DFT results

## Mo3Al8 [C2/m, monoclinic], V_Mo-C_i complex, vacancy on the 4i Mo site, in a hole beside the vacant site, cell with β = 101°
LAK + defect scattering theory results
remark: not checked against measurements; only the initial slope, as a whole at.% may add far less; may not be converged with the cell's size
direction-averaged residual resistivity per atomic percent in the dilute limit: 12700 μΩ cm per at.%